Calculations on Cd2 S1 Se1 (space group P3m1) with GGA-PBE yield a formation energy of -0.62 eV per atom. Calculations on Mo5 N6 W1 (space group C2/m) with GGA-PBE yield a density of states within about 0.4 eV of the Fermi level of 0.483 states/eV per atom. Calculations on Mn2 Se1 Te1 (space group P-6m2) with GGA-PBE yield a largest spin moment on one atom of 3.887 μB. With GGA-PBE, we obtain for Al2 Hf1 O6 Sr1 (space group Imm2) a volume of 10.7 Å³ per atom.